Formula, Case, Method, Remark, Result
"(111) surface of cubic bixbyite In2O3, initially clean, following adsorption of 3.4 HBr nm⁻²", "reaction HBr(g) → HBr(surface, split or whole), 1.78 nm² surface cell", HSE06//r²SCAN+rVV10, not checked against measurements, "mean ΔE_rxn from zero up to this coverage -1.96 eV; avg. reaction energy, initial coverage 1.7 nm⁻², final coverage as stated -1.39 eV"
(001)-oriented ferroelectric PbTiO3 film (P4mm) sandwiched between short-circuited TiN(001) electrodes, "16 cation planes thick, ending in TiO2 below and PbO above, rock-salt TiN strained to fit the film, abrupt single-domain model, polarized toward the top interface", r²SCAN+rVV10, "not checked against measurements; the electrode is strained by up to 8.1%; carriers spilled into the film in r2SCAN+rVV10, so barriers and fields reflect a pinned band edge, not the interface", polarisation along the film normal at mid-thickness as a proportion of its bulk value 96 %
amorphous InGaZnO_x (In/Ga/Zn molar ratio 10/1/1), "O atom (bonded to 4 In; 3.53 Å from the defect) at interstitial H (charge +1; as a hydroxyl; nearest metals In at 2.5 Å, In at 2.6 Å, In at 2.6 Å, In at 2.9 Å and In at 3.1 Å)", HSE06 on r²SCAN geometries, such values missed their lab check; a learned potential made the glass, ¹⁷O NMR quadrupolar coupling parameter C_Q 2.77 MHz
amorphous HfO2 with 6.7×10¹⁴ OH/cm², "reaction [C6H6N]* + Hf(OtBu)4 → OtBu* + [C6H6N]Hf(OtBu)3 (Hf(OtBu)4 = tetrakis(tert-butoxo)hafnium) at a full inhibitor layer of aniline (bound by aniline + OH* → C6H6N* + H2O; 4.2 per nm²), less one molecule per cell,, 1.19 nm² supercell", r²SCAN+rVV10, not checked against measurements; an unconfirmed saddle; crowded by its periodic images; one patch of a glass that a learned potential made, activation barrier relative to the adsorbed state 1.82 eV
"Si(100)-(2×1), with one OH and one H on each dimer, and every OH on the same side of the row", "band of the bend of SiH bonded to three Si (4 modes per cell) at the reacting site before the step O-H* + MoO2Cl2 → O-MoO2Cl* + HCl, 1.2 nm² cell", rev-vdW-DF2, not checked against measurements, absolute IR intensity A per cell (E-field perpendicular to the surface) 0.7 km/mol
aqueous-phase scission of the gallium–phosphorus bond in Ga(OH)2(H2O)-PH2 (a molecular model for GaP) by the OH⁻ ion, "reactants plus 6 explicit H2O, etchant conc. 1 M, hydrolysis route", r²SCAN-D4/SMD//B3LYP-D4, "this method missed its lab check; in ωB97M-V/SMD it lies below a neighboring minimum, so is no barrier from that side; includes the metal's uptake of water; the metal may hold too few waters", Gibbs energy ΔG of transition state 2 (transfer of hydrogen) relative to the infinitely separated reactants at 25 °C 2.4 kJ mol⁻¹
"tetragonal (P42/nmc) phase of ZrO2 doped with Al on 6.25% of cation sites, with 1.56% of the O sites vacant for charge compensation", "film constrained in plane to the (001) net of the polar phase, biaxially strained by -3%, own lowest-energy orientation, alloy modeled by one Zr30Al2O63 SQS", r2SCAN, "not checked against measurements; the tetragonal cell is distorted, and is tetragonal only on average", ε_∞ (mean) 4.91
first intermediate in the aqueous cleavage of the Si-O bond of Si(OH)3-OH by HF2⁻ with NH4⁺, "3 further explicit waters, etchant at 1 mol/L, its parts already together, associative path; at this point: adduct", B3LYP-D4/C-PCM, -, distance between the central Si and the leaving O 1.752 angstrom; Si–F bond distance (new bond) 1.748 angstrom; bond angle between the newly attached and departing groups 178 °